r2SCAN+rVV10 gives chromium disulfide (R3m) a shortest Cr–S distance of 2.31 Å.
r²SCAN gives Zr2Pd3Au4 (C2/m) a shortest Zr–Pd distance of 2.76 Å, a closest Au–Au contact distance of 2.85 Å and a shortest Pd–Au distance of 2.85 Å.
r²SCAN predicts that BaAlSiF (P4/nmm) has a shortest Al–Si distance of 2.57 Å and a shortest Ba–F distance of 2.63 Å.
r2SCAN+rVV10 gives MnZrSe4 (C2/m) a shortest Mn–Se distance of 2.52 Å and a shortest Zr–Se distance of 2.67 Å.
r²SCAN gives La4Ni3Pd (Pmm2) a closest Ni–Ni contact distance of 2.73 Å, a shortest Ni–Pd distance of 2.86 Å, a shortest La–Ni distance of 2.90 Å and a shortest La–Pd distance of 3.03 Å.
r²SCAN predicts that Na7Al(CO3)2(HCO3)2F4 (P-1) has a shortest H–O distance of 1.03 Å, a shortest C–O distance of 1.25 Å, a shortest Al–F distance of 1.81 Å, a shortest Na–F distance of 2.18 Å and a shortest Na–O distance of 2.29 Å.
r2SCAN+rVV10 predicts that La8SnSb5 (I-4) has a shortest La–Sb distance of 3.22 Å and a shortest La–Sn distance of 3.23 Å.
r²SCAN predicts that BaMg3Pt2 (C2/m) has a shortest Mg–Pt distance of 2.58 Å and a shortest Ba–Pt distance of 3.37 Å.
r²SCAN gives CeRhPO (P4/nmm) a shortest Ce–O distance of 2.33 Å and a shortest Rh–P distance of 2.35 Å.
r2SCAN+rVV10 gives Ba2In2Se5 (Pbca) a shortest In–Se distance of 2.52 Å and a shortest Ba–Se distance of 3.22 Å.
r²SCAN predicts that La2Rh4CuSb3 (P-4m2) has a shortest Rh–Sb distance of 2.56 Å, a shortest Rh–Cu distance of 2.58 Å and a shortest La–Rh distance of 3.32 Å.
r2SCAN+U+rVV10 gives K2HgMnCl6 (P-1) a shortest Mn–Cl distance of 2.51 Å, a shortest Hg–Cl distance of 2.62 Å and a shortest K–Cl distance of 3.12 Å.
r²SCAN predicts that Y3IrAg2In3 (P-62m) has a shortest Ir–In distance of 2.80 Å, a shortest Ag–In distance of 2.90 Å and a shortest Y–Ir distance of 3.00 Å.
r²SCAN gives Cu3Ag (P4/nmm) a closest Cu–Cu contact distance of 2.47 Å and a shortest Cu–Ag distance of 2.71 Å.
r²SCAN predicts that La3Ir3Si7 (Amm2) has a shortest Ir–Si distance of 2.32 Å and a shortest La–Si distance of 3.17 Å.
r2SCAN+rVV10 gives MgTe2F10 (Ibam) a shortest Te–F distance of 1.89 Å and a shortest Mg–F distance of 1.90 Å.